Calculated properties

Q: What does HSE06 hybrid DFT give for Mg on In's site near the interface of amorphous HfO2 on amorphous In3GaZn2O8 (3.2 Å into the amorphous In3GaZn2O8 from interface 1) (remark: one site in one model; a metastable level; the glass itself may hold the carrier; involves a charge at which the stack's own anions bond to each other; this method missed its lab check)?
A: The thermodynamic charge-state transition energy (+1/0) measured from the valence band top of amorphous In3GaZn2O8 is 1.48 eV.